- methylated amorphous SiO2 (a model of SiOCH), with 2.8 Si-CH3 and 1.4 OH per nm², carrying the product of C-H* + RuO4 → C-(RuO4·H)*, reaction RuO2(OH)(μ-O)* + H2 → (RuO2(OH)(μ-O)·H2)* (with its H-H bond parted), 1.45 nm² cell, gas at 10 Pa: transition-state theory on HSE06-D3(BJ)//r2SCAN+rVV10 (remark: not checked against measurements; a higher saddle may lie on the way; a spin crossing wasn't calculated; one patch of a glass that a learned potential made; the path was followed in a higher electronic state; the slab may have a lower form; with estimated vibrations) log10 of the rate constant of the reaction from the adsorbed state in s⁻¹ (250 °C) -2.4